DFT results

[r2SCAN with HSE06 band edges] diamond-cubic Ge in Fd-3m, O on Ge's site (remark: an unsure finite-size correction; a less sure level; unreliable, as a larger cell changes the relaxation energy greatly; this method missed its lab check on levels): dFC (electron capture, initial charge state 0) = 0.19 eV, mean phonon energy Eph for capture of an electron by the 0 charge state = 30 meV
[r2SCAN meta-GGA] β-Si3N4 in P63/m, Ag_i, net spin 0 μB at charge +1 and 1 μB at charge 0 (remark: such values missed their lab check): relaxation energy in charge state +1, from the equilibrium geometry of charge state 0 = 0.85 eV, dimensionless Huang–Rhys coupling constant S for the defect relaxing in charge state +1 from its charge 0 geometry = 12, ħΩ (charge +1, +1/0 configuration coordinate) = 62 meV, relaxation energy in charge state 0, from the equilibrium geometry of charge state +1 = 0.79 eV, dimensionless Huang–Rhys coupling constant S for the defect relaxing in charge state 0 from its charge +1 geometry = 11, ħΩ (charge 0, +1/0 configuration coordinate) = 59 meV
[HSE06 hybrid DFT] ZnO, Rh_Zn, net spin 2 μB at charge +1 and 3 μB at charge 0 (remark: a lower electronic state was found; such values missed their lab check): relaxation energy in charge state +1, from the equilibrium geometry of charge state 0 = 1.24 eV
[DD-r2SCAN] 4H-SiC in P63mc, Nb on Si's site, on the quasi-cubic site of Si, net spin 0 μB at charge +1 and 1 μB at charge 0 (remark: such values missed their lab check): relaxation energy in charge state +1, from the equilibrium geometry of charge state 0 = 0.37 eV, dimensionless Huang–Rhys coupling constant S for the defect relaxing in charge state +1 from its charge 0 geometry = 6.8, ħΩ (charge +1, +1/0 configuration coordinate) = 47 meV, relaxation energy in charge state 0, from the equilibrium geometry of charge state +1 = 0.35 eV, dimensionless Huang–Rhys coupling constant S for the defect relaxing in charge state 0 from its charge +1 geometry = 6.6, ħΩ (charge 0, +1/0 configuration coordinate) = 44 meV
[r2SCAN meta-GGA] monoclinic ZrO2 in P21/c, Rh on Zr's site, net spin 1 μB at charge -4 and 0 μB at charge -5, in a metastable form at charge -4 (remark: one charge is never the lowest (negative U); it has rearranged away from the named sites; a lower electronic state was found; such values missed their lab check): relaxation energy in charge state -4, from the equilibrium geometry of charge state -5 = 1.03 eV, relaxation energy in charge state -5, from the equilibrium geometry of charge state -4 = 1.51 eV
[DD-r2SCAN] α-quartz SiO2 in P3221, Pd_Si, net spin 1 μB at charge -1 and 0 μB at charge -2, in a metastable form at charge -2 (remark: a lower electronic state was found; a lower state was found; such values missed their lab check): relaxation energy in charge state -1, from the equilibrium geometry of charge state -2 = 1.27 eV, dimensionless Huang–Rhys coupling constant S for the defect relaxing in charge state -1 from its charge -2 geometry = 79, ħΩ (charge -1, -1/-2 configuration coordinate) = 12 meV, relaxation energy in charge state -2, from the equilibrium geometry of charge state -1 = 1.43 eV, dimensionless Huang–Rhys coupling constant S for the defect relaxing in charge state -2 from its charge -1 geometry = 56, ħΩ (charge -2, -1/-2 configuration coordinate) = 20 meV
[DD-r2SCAN] HfSiO4 in I41/amd, interstitial H, net spin 1 μB at charge 0 and 0 μB at charge -1 (remark: one charge is never the lowest (negative U); such values missed their lab check): relaxation energy in charge state 0, from the equilibrium geometry of charge state -1 = 2.19 eV, relaxation energy in charge state -1, from the equilibrium geometry of charge state 0 = 2.80 eV
[HISS] Si, v_Si, net spin 1 μB at charge +1 and 0 μB at charge 0 (remark: the spin is unsure; a lower electronic state was found; may be wrong, to judge by measurements; from an extrapolated curve; such values missed their lab check): relaxation energy in charge state +1, from the equilibrium geometry of charge state 0 = 0.60 eV, dimensionless Huang–Rhys coupling constant S for the defect relaxing in charge state +1 from its charge 0 geometry = 36